DFT-HSE06 predicts that Mg on Si's site next to vanadium (V, which isn't a vacancy) on Si's site in 4H-SiC (P63mc) (4H polytype, charge +1, spin 1, on the hexagonal site of Si and the quasi-cubic site of Si, about Cs symmetry, nucleus: V with 4 C at 1.82 to 1.97 Å, part of the defect, 3.82 Å from the atom with the most spin) (remark: transition-metal guests' couplings missed their lab check) has a ⁵¹V isotropic HFCC of 2.40 MHz and a ⁵¹V anisotropic hyperfine coupling constant b (A∥ = A_iso + 2b) of 0.72 MHz.